Simulation summary

## zinc-blende GeSi, Pd substituting for Si
HSE results
remark: unreliable, as a larger cell changes the relaxation energy greatly
mean phonon energy (hole capture at charge -1): 28 meV